Calculated properties

reduced-density amorphous InGaZnO4 (ρ = 4.75 g cm⁻³), O atom (bonded to 1 In, 2 Ga and 1 Zn; to 2 Ga and 1 Zn without the defect; 3.69 Å from the defect) at an O vacancy holding one H (charge -1; as H on metal; the missing O was bonded to 1 Ga and 3 Zn; nearest metals Ga at 1.7 Å, Zn at 1.8 Å, Zn at 2.1 Å, Ga at 3.7 Å and In at 3.7 Å)
functional: r2SCAN
remark: such values missed their lab check; a learned potential made the glass; it may ionize in a larger cell; metals trap two of the electrons, and in HSE06 such forms are almost never as stable as charge +1
C_Q (e²qQ/h) of ¹⁷O: -3.48 MHz
EFG tensor asymmetry: 0.78